Formula; System; Theory; Remark; Result
regular Al-O bond near the interface of Al2O3 on As-terminated In0.5Ga0.5As(001); 1.0 Å into the amorphous Al2O3 from interface 1, the upper As-terminated (001) face of In0.5Ga0.5As against Al2O3, total charge 0, reaction: Al-O + H2O → Al-OH + H-O; r2SCAN + harmonic transition-state theory; "one path at one site in one model; the bonds that change differ from those named; the reactants have a lower arrangement; only H's modes are counted; no tunnelling; not checked against measurements"; "factor by which the forward reaction is faster with hydrogen than with deuterium at 125 °C 3.4; factor by which the forward reaction is faster with hydrogen than with deuterium at 400 °C 2.3"
near-interfacial V_O in an amorphous HfO2/In3GaZn2O8 bilayer, both layers amorphous; 1.2 Å into the amorphous In3GaZn2O8 from interface 1, total charge +2, reaction: H in the O vacancy + H on a nearby anion → the vacancy + H2; r2SCAN + harmonic transition-state theory; "one path at one site in one model; the H2 is bound to the site; only H's modes are counted; no tunnelling; not checked against measurements"; "factor by which the forward reaction is faster with hydrogen than with deuterium at 125 °C 2.0; factor by which the forward reaction is faster with hydrogen than with deuterium at 400 °C 1.7"
O vacancy near the interface of amorphous Al2O3 on bixbyite In2O3(001); 1.2 Å into the amorphous Al2O3 from interface 1, total charge +1, reaction: H in the O vacancy → the vacancy + H on a nearby anion; r2SCAN + harmonic transition-state theory; "one path at one site in one model; may include a change elsewhere in the stack; only H's modes are counted; no tunnelling; not checked against measurements"; "factor by which the forward reaction is faster with hydrogen than with deuterium at 125 °C 2.0; factor by which the forward reaction is faster with hydrogen than with deuterium at 400 °C 1.6; kr,H/kr,D at 125 °C 4.5; kr,H/kr,D at 400 °C 2.5"
Ga DB (As_2O back-bonded) near Al2O3/GaAs(001) with Ga termination; 0.5 Å into the GaAs from interface 2, the lower cation-terminated (001) face of GaAs against Al2O3, total charge 0, reaction: Ga-H → bare Ga + H in a nearby bond; r2SCAN + harmonic transition-state theory; "one path at one site in one model; only H's modes are counted; no tunnelling; not checked against measurements"; "factor by which the forward reaction is faster with hydrogen than with deuterium at 125 °C 1.6; factor by which the forward reaction is faster with hydrogen than with deuterium at 400 °C 1.5; kr,H/kr,D at 125 °C 1.6; kr,H/kr,D at 400 °C 1.5"
an O vacancy near the interface of amorphous SiO2 on amorphous InGaZnO4 (model 2); 6.4 Å into the amorphous InGaZnO4 from interface 2, total charge +2, reaction: H in the O vacancy + H on a nearby anion → the vacancy + H2; r2SCAN + harmonic transition-state theory; "one path at one site in one model; an end point may not be fully relaxed; only H's modes are counted; no tunnelling; not checked against measurements"; "factor by which the forward reaction is faster with hydrogen than with deuterium at 125 °C 2.6; factor by which the forward reaction is faster with hydrogen than with deuterium at 400 °C 1.9; kr,H/kr,D at 125 °C 2.4; kr,H/kr,D at 400 °C 2.1"
regular O atom near the interface of amorphous Al2O3 on β-Ga2O3(-201); 1.4 Å into the amorphous Al2O3 from interface 1, total charge +1, reaction: O-H → H on another O, sought towards the channel's middle; r2SCAN + harmonic transition-state theory; "one path at one site in one model; only H's modes are counted; no tunnelling; not checked against measurements"; "factor by which the forward reaction is faster with hydrogen than with deuterium at 125 °C 3.7; factor by which the forward reaction is faster with hydrogen than with deuterium at 400 °C 2.3; kr,H/kr,D at 125 °C 3.6; kr,H/kr,D at 400 °C 2.3"
near-interfacial V_O in an amorphous HfO2/In2O3 bilayer, both layers amorphous; 5.4 Å into the amorphous HfO2 from interface 1, total charge +1, reaction: H in the O vacancy → the vacancy + H on a nearby anion; r2SCAN + harmonic transition-state theory; "one path at one site in one model; only H's modes are counted; no tunnelling; not checked against measurements"; "factor by which the forward reaction is faster with hydrogen than with deuterium at 125 °C 1.5; factor by which the forward reaction is faster with hydrogen than with deuterium at 400 °C 1.4"
Ga dangling bond back-bonded to three N atoms near the interface of SiO2 on the polar faces of Al0.25Ga0.75N; 0.6 Å into the Al0.25Ga0.75N from interface 1, the metal face, (0001), of Al0.25Ga0.75N against SiO2, total charge +1, reaction: Ga-H + H on an anion → bare Ga + H2; r2SCAN + harmonic transition-state theory; "one path at one site in one model; the reactants have a lower arrangement; only H's modes are counted, with one too many at the saddle; no tunnelling; not checked against measurements"; "factor by which the forward reaction is faster with hydrogen than with deuterium at 125 °C 2.0; factor by which the forward reaction is faster with hydrogen than with deuterium at 400 °C 1.4"
normal In-O bond near the interface of a-Al2O3 on a-InGaZnO4; 3.3 Å into the amorphous InGaZnO4 from interface 2, total charge 0, reaction: In-O + H2O → In-OH + H-O; r2SCAN + harmonic transition-state theory; "one path at one site in one model; may include a change elsewhere in the stack; only H's modes are counted, with one too many at the saddle; no tunnelling; not checked against measurements"; "factor by which the forward reaction is faster with hydrogen than with deuterium at 125 °C 2.6; factor by which the forward reaction is faster with hydrogen than with deuterium at 400 °C 1.7"
an O vacancy near the interface of amorphous Al2O3 on amorphous InGaZn4O7; 1.0 Å into the amorphous InGaZn4O7 from interface 1, total charge +2, reaction: H in the O vacancy + H on a nearby anion → the vacancy + H2; r2SCAN + harmonic transition-state theory; "one path at one site in one model; only H's modes are counted; no tunnelling; not checked against measurements"; "factor by which the forward reaction is faster with hydrogen than with deuterium at 125 °C 3.2; factor by which the forward reaction is faster with hydrogen than with deuterium at 400 °C 2.1; kr,H/kr,D at 125 °C 1.6; kr,H/kr,D at 400 °C 1.8"
near-interfacial V_O in an amorphous ZrO2/Al2O3 bilayer, both layers amorphous; 0.1 Å into the amorphous Al2O3 from interface 1, total charge +1, reaction: H in the O vacancy → the vacancy + H on a nearby anion; r2SCAN + harmonic transition-state theory; "one path at one site in one model; an end point may not be fully relaxed; the reactants have a lower arrangement; only H's modes are counted; no tunnelling; not checked against measurements"; "factor by which the forward reaction is faster with hydrogen than with deuterium at 125 °C 1.8; factor by which the forward reaction is faster with hydrogen than with deuterium at 400 °C 1.6"
Si dangling bond with mixed Ge/O/Si backbonding near the interface of a HfO2/SiO2 stack on Si0.5Ge0.5(001) pseudomorphic to Si; 0.7 Å into the Si0.5Ge0.5 from interface 1, the upper (001) face of Si0.5Ge0.5 against SiO2, total charge 0, reaction: Si• + H2O → Si-OH + H; r2SCAN + harmonic transition-state theory; "one path at one site in one model; the released atom ends up bonded, not free; only H's modes are counted, with one too many at the saddle; no tunnelling; not checked against measurements"; "factor by which the forward reaction is faster with hydrogen than with deuterium at 125 °C 0.9; factor by which the forward reaction is faster with hydrogen than with deuterium at 400 °C 0.9"
a Si dangling bond (backed by two Si and one O) near the interface of HfO2 on Si(001); 0.6 Å into the Si from interface 2, the lower (001) face of Si against HfO2, total charge 0, reaction: Si-H + H′2 → Si-H′ + HH′; r2SCAN + harmonic transition-state theory; "one path at one site in one model; the reactants have a lower arrangement; only H's modes are counted; no tunnelling; the same calculation in HSE06 missed its lab check"; "factor by which the forward reaction is faster with hydrogen than with deuterium at 125 °C 2.6; factor by which the forward reaction is faster with hydrogen than with deuterium at 400 °C 2.2"
an N vacancy near the interface of Al2O3 on GaN(0001); 0.9 Å into the GaN from interface 2, the N face, (000-1), of GaN against Al2O3, total charge +2, reaction: H in the N vacancy → the vacancy + H on a nearby anion; r2SCAN + harmonic transition-state theory; "one path at one site in one model; only H's modes are counted; no tunnelling; not checked against measurements"; "factor by which the forward reaction is faster with hydrogen than with deuterium at 125 °C 1.3; factor by which the forward reaction is faster with hydrogen than with deuterium at 400 °C 1.4"
Si DB (Si_3 back-bonded) near SiO2/Si0.75Ge0.25(001), with Si0.75Ge0.25 strained to Si; 0.8 Å into the Si0.75Ge0.25 from interface 2, total charge 0, reaction: Si-F + H2O → Si-OH + HF; r2SCAN + harmonic transition-state theory; "one path at one site in one model; may include a change elsewhere in the stack; only H's modes are counted, with one too many at the saddle; no tunnelling; not checked against measurements"; "factor by which the forward reaction is faster with hydrogen than with deuterium at 125 °C 1.3; factor by which the forward reaction is faster with hydrogen than with deuterium at 400 °C 1.2; kr,H/kr,D at 125 °C 0.8; kr,H/kr,D at 400 °C 0.9"
near-interface regular Si-Si bond in Si4O5N2 on Si(001); 1.0 Å into the Si from interface 1, total charge 0, reaction: Si-Si + NH3 → Si-NH2 + H-Si; r2SCAN + harmonic transition-state theory; "one path at one site in one model; only H's modes are counted; no tunnelling; not checked against measurements"; "factor by which the forward reaction is faster with hydrogen than with deuterium at 125 °C 5.1; factor by which the forward reaction is faster with hydrogen than with deuterium at 400 °C 2.7; kr,H/kr,D at 125 °C 2.0; kr,H/kr,D at 400 °C 1.7"
Si2N2O on (001) silicon; Si dangling bond (backed by three Si, a centre of the Pb family) near the interface, 0.8 Å into the Si from interface 1, total charge 0, reaction: Si-H → bare Si + H in a nearby bond; r2SCAN + harmonic transition-state theory; "one path at one site in one model; more than one step, with one saddle converged; only H's modes are counted; no tunnelling; the same calculation in HSE06 missed its lab check"; "factor by which the forward reaction is faster with hydrogen than with deuterium at 125 °C 2.1; factor by which the forward reaction is faster with hydrogen than with deuterium at 400 °C 1.7; kr,H/kr,D at 125 °C 1.8; kr,H/kr,D at 400 °C 1.6"
O vacancy near the interface of HfO2/SiO2 on the (001) surface of Si; 4.5 Å into the amorphous HfO2 from interface 2, the first interface of SiO2 with HfO2, total charge 0, reaction: the O vacancy + H2 → 2 H on its cations; r2SCAN + harmonic transition-state theory; "one path at one site in one model; only H's modes are counted; no tunnelling; not checked against measurements"; "factor by which the forward reaction is faster with hydrogen than with deuterium at 125 °C 2.2; factor by which the forward reaction is faster with hydrogen than with deuterium at 400 °C 1.9; kr,H/kr,D at 125 °C 1.6; kr,H/kr,D at 400 °C 1.4"
germanium dangling bond back-bonded to three oxygen atoms near the interface of GeO2 with Ge(001); 3.7 Å into the amorphous GeO2 from interface 2, total charge 0, reaction: Ge-H → bare Ge + H on a nearby anion; r2SCAN + harmonic transition-state theory; "one path at one site in one model; only H's modes are counted; no tunnelling; not checked against measurements"; "factor by which the forward reaction is faster with hydrogen than with deuterium at 125 °C 2.4; factor by which the forward reaction is faster with hydrogen than with deuterium at 400 °C 1.8"
a regular In-O bond near the interface of amorphous Al2O3 on amorphous In3GaZn2O8; 1.7 Å into the amorphous In3GaZn2O8 from interface 1, total charge 0, reaction: In-O + H2 → In-H + H-O; r2SCAN + harmonic transition-state theory; "one path at one site in one model; may include a change elsewhere in the stack; only H's modes are counted, with one too many at the saddle; no tunnelling; not checked against measurements"; "factor by which the forward reaction is faster with hydrogen than with deuterium at 125 °C 1.7; factor by which the forward reaction is faster with hydrogen than with deuterium at 400 °C 1.5"
near-interfacial V_O in an amorphous HfO2/InGaZnO4 bilayer, both layers amorphous; 5.6 Å into the amorphous HfO2 from interface 2, total charge +2, reaction: H in the O vacancy + H on a nearby anion → the vacancy + H2; r2SCAN + harmonic transition-state theory; "one path at one site in one model; the H2 is bound to the site; an end point may not be fully relaxed; may include a change elsewhere in the stack; the reactants have a lower arrangement; only H's modes are counted, with one too many at the saddle; no tunnelling; not checked against measurements"; "factor by which the forward reaction is faster with hydrogen than with deuterium at 125 °C 0.9; factor by which the forward reaction is faster with hydrogen than with deuterium at 400 °C 1.0"
trivalent Ge center back-bonded to two Ge atoms and one O atom near the Ge(001)/HfO2 interface; 0.4 Å into the Ge from interface 2, the lower (001) face of Ge against HfO2, total charge +1, reaction: Ge-H + H in a bond of the channel → bare Ge + H2; r2SCAN + harmonic transition-state theory; "one path at one site in one model; an end point may not be fully relaxed; may include a change elsewhere in the stack; more than one step, with one saddle converged; only H's modes are counted, with one too many at the saddle; no tunnelling; not checked against measurements"; "factor by which the forward reaction is faster with hydrogen than with deuterium at 125 °C 1.2; factor by which the forward reaction is faster with hydrogen than with deuterium at 400 °C 1.1"
a regular O atom near the interface of amorphous Al2O3 on ZnO(11-20); 2.3 Å into the amorphous Al2O3 from interface 2, total charge +1, reaction: O-H → H on another O, sought towards the channel's middle; r2SCAN + harmonic transition-state theory; "one path at one site in one model; an end point may not be fully relaxed; only H's modes are counted, with one too many at the saddle; no tunnelling; not checked against measurements"; "factor by which the forward reaction is faster with hydrogen than with deuterium at 125 °C 1.1; factor by which the forward reaction is faster with hydrogen than with deuterium at 400 °C 1.1; kr,H/kr,D at 125 °C 1.2; kr,H/kr,D at 400 °C 1.1"
Si dangling bond back-bonded to three O atoms near the interface of SiO2 on the polar (0001) and (000-1) faces of 4H-SiC; 4.6 Å into the amorphous SiO2 from interface 1, the Si face, (0001), of 4H-SiC against SiO2, total charge 0, reaction: Si-H + HF → Si-F + H2; r2SCAN + harmonic transition-state theory; "one path at one site in one model; only H's modes are counted; no tunnelling; not checked against measurements"; "factor by which the forward reaction is faster with hydrogen than with deuterium at 125 °C 3.5; factor by which the forward reaction is faster with hydrogen than with deuterium at 400 °C 2.3; kr,H/kr,D at 125 °C 1.4; kr,H/kr,D at 400 °C 1.7"
an O vacancy near the interface of amorphous HfO2 on amorphous InGa3Zn2O8; 1.4 Å into the amorphous InGa3Zn2O8 from interface 1, total charge +1, reaction: H in the O vacancy → the vacancy + H on a nearby anion; r2SCAN + harmonic transition-state theory; "one path at one site in one model; only H's modes are counted; no tunnelling; not checked against measurements"; "factor by which the forward reaction is faster with hydrogen than with deuterium at 125 °C 2.2; factor by which the forward reaction is faster with hydrogen than with deuterium at 400 °C 1.8; kr,H/kr,D at 125 °C 4.8; kr,H/kr,D at 400 °C 2.6"
O vacancy in the interfacial region of orthorhombic Hf0.5Zr0.5O2(100) on amorphous SiO2; 5.0 Å into the amorphous SiO2 from interface 1, total charge +1, reaction: Si-H-Si → Si-Si + H on a nearby anion; r2SCAN + harmonic transition-state theory; "one path at one site in one model; only H's modes are counted; no tunnelling; not checked against measurements"; "factor by which the forward reaction is faster with hydrogen than with deuterium at 125 °C 1.9; factor by which the forward reaction is faster with hydrogen than with deuterium at 400 °C 1.6"
near-interface Si dangling bond with Si-Ge, Si-O and Si-Si back bonds in the stack of SiO2 on Si0.5Ge0.5(001) biaxially strained to match Si; 0.7 Å into the Si0.5Ge0.5 from interface 2, total charge +1, reaction: among the atoms of Si-H + H on an anion, a step that breaks O-H and forms H-H; r2SCAN + harmonic transition-state theory; "one path at one site in one model; a more direct path may be much lower; only H's modes are counted; no tunnelling; the same calculation in HSE06 missed its lab check"; "factor by which the forward reaction is faster with hydrogen than with deuterium at 125 °C 2.4; factor by which the forward reaction is faster with hydrogen than with deuterium at 400 °C 1.8"
N vacancy in the near-interface region of SiO2 on polar-face GaN; 5.9 Å into the GaN from interface 2, the N face, (000-1), of GaN against SiO2, total charge +2, reaction: H in the N vacancy → the vacancy + H on a nearby anion; r2SCAN + harmonic transition-state theory; "one path at one site in one model; only H's modes are counted; no tunnelling; not checked against measurements"; "factor by which the forward reaction is faster with hydrogen than with deuterium at 125 °C 1.1; factor by which the forward reaction is faster with hydrogen than with deuterium at 400 °C 1.3; kr,H/kr,D at 125 °C 4.0; kr,H/kr,D at 400 °C 2.4"
an O vacancy near the interface of amorphous ZrO2 on amorphous SiO2; 0.8 Å into the amorphous SiO2 from interface 1, total charge +1, reaction: H in the O vacancy → the vacancy + H on a nearby anion; r2SCAN + harmonic transition-state theory; "one path at one site in one model; only H's modes are counted; no tunnelling; not checked against measurements"; "factor by which the forward reaction is faster with hydrogen than with deuterium at 125 °C 2.5; factor by which the forward reaction is faster with hydrogen than with deuterium at 400 °C 1.9; kr,H/kr,D at 125 °C 4.3; kr,H/kr,D at 400 °C 2.5"
dangling bond on an N atom bonded to two Si atoms close to the interface of nitrided SiO2 with Si(110); 0.3 Å into the amorphous SiO2 from interface 2, total charge 0, reaction: N• + H2 → N-H + H; r2SCAN + harmonic transition-state theory; "one path at one site in one model; the released atom ends up bonded, not free; only H's modes are counted; no tunnelling; not checked against measurements"; "factor by which the forward reaction is faster with hydrogen than with deuterium at 125 °C 3.9; factor by which the forward reaction is faster with hydrogen than with deuterium at 400 °C 2.6; kr,H/kr,D at 125 °C 7.0; kr,H/kr,D at 400 °C 3.1"
an O vacancy near the interface of HfO2/SiO2 on Si0.75Ge0.25(001) strained to Si; 1.2 Å into the amorphous SiO2 from interface 1, the upper (001) face of Si0.75Ge0.25 against SiO2, total charge 0, reaction: Si-Si + H2 → Si-H + H-Si; r2SCAN + harmonic transition-state theory; "one path at one site in one model; only H's modes are counted; no tunnelling; not checked against measurements"; "factor by which the forward reaction is faster with hydrogen than with deuterium at 125 °C 2.5; factor by which the forward reaction is faster with hydrogen than with deuterium at 400 °C 2.1; kr,H/kr,D at 125 °C 2.9; kr,H/kr,D at 400 °C 2.0"
oxygen vacancy near the a-SiO2/β-Ga2O3(010) interface; 0.8 Å into the β-Ga2O3 from interface 1, total charge +1, reaction: H in the O vacancy → the vacancy + H on a nearby anion; r2SCAN + harmonic transition-state theory; "one path at one site in one model; an end point may not be fully relaxed; only H's modes are counted; no tunnelling; not checked against measurements"; "factor by which the forward reaction is faster with hydrogen than with deuterium at 125 °C 1.8; factor by which the forward reaction is faster with hydrogen than with deuterium at 400 °C 1.6"